Computed values

Q: What does HSEsol give for RuNbO4 (Cmmm) (+1.6% uniaxial strain along [100], other dimensions held)?
A: The magnetic moment is 0.18 μB per atom.

Q: What does r2SCAN meta-GGA give for Ni$_3$TeO$_6$ (R3) ((0001) plane strained biaxially by -2%)?
A: The magnetic moment is 0.20 μB per atom.

Task: estimate the PBE+U result for Gd2Ni3Si5 (Ibam).
Answer: magnetic moment 0.00 μB per atom

Task: estimate the BLYP result for MnFePd$_6$ (P4/mmm).
Answer: magnetic moment 1.08 μB per atom

Q: What does RPBE give for MnSbO$_3$ (R3m) ((0001) plane strained biaxially by -2%)?
A: The magnetic moment is 0.80 μB per atom.

Task: estimate the optB86b-vdW result for Ti$_2$CrN$_3$ (Immm) ((001) plane strained biaxially by +1.6%).
Answer: magnetic moment 0.30 μB per atom

Q: What does GGA-PBEsol give for W$_4$CoCu (R-3m)?
A: The magnetic moment is 0.15 μB per atom.

Q: What does GGA-PBE give for LaFe$_9$P$_5$ (P6$_3$/mmc)?
A: The magnetic moment is 0.00 μB per atom.

Task: estimate the HSE03 result for CsVMo$_2$O$_8$ (P-3m1).
Answer: magnetic moment 0.17 μB per atom

Task: estimate the GGA-PBEsol result for La$_2$TiCoO$_6$ (Fm-3m).
Answer: magnetic moment 0.10 μB per atom

Q: What does GGA-PBE give for C14 TaMn$_2$ ((10-10) plane strained biaxially by -3%) (remark: doubtful)?
A: The magnetic moment is 0.00 μB per atom.

Q: What does r2SCAN meta-GGA give for Ba3Cr2WO9 (P63/mmc)?
A: The magnetic moment is 0.00 μB per atom.

Q: What does PBE+U give for La3CoPbO8 (Cmcm)?
A: The magnetic moment is 0.00 μB per atom.

Task: estimate the DFT-LDA result for rock salt CrN (Fm-3m) (remark: not the ground state).
Answer: magnetic moment 0.71 μB per atom

Q: What does DFT-LDA give for SbVBi$_2$I$_2$ (P-6m2)?
A: The magnetic moment is 0.32 μB per atom.

Q: What does GGA-PBE give for CoPdNi$_2$ (C2/m) (-1% [100] uniaxial strain)?
A: The magnetic moment is 0.85 μB per atom.

Task: estimate the r2SCAN meta-GGA result for CdCoTe$_2$ (R3m) (remark: not the ground state).
Answer: magnetic moment 0.62 μB per atom

Q: What does GGA-PBE give for VSSe (P-3m1)?
A: The magnetic moment is 0.29 μB per atom.

Q: What does DFT-LDA give for TiIrAl2 (I4/mmm)?
A: The magnetic moment is 0.32 μB per atom.

Q: What does GGA-PBEsol give for CsCl-type HgMn (-0.5% [001] uniaxial strain)?
A: The magnetic moment is 0.00 μB per atom.

Q: What does GGA-PBEsol give for LuYCo$_4$ (F-43m) (FM spin arrangement)?
A: The magnetic moment is 0.63 μB per atom.

Task: estimate the GGA-PBEsol result for Fe$_3$Ni$_3$AlSb (Amm2) ((001) plane strained biaxially by +0.75%).
Answer: magnetic moment 0.79 μB per atom

Q: What does DFT-LDA give for FeVO4 (Cmcm) (+2.25% shear strain between [010] and [001])?
A: The magnetic moment is 0.64 μB per atom.

Task: estimate the GGA-PBE result for CsMn$_2$B$_2$ (I4/mmm).
Answer: magnetic moment 0.76 μB per atom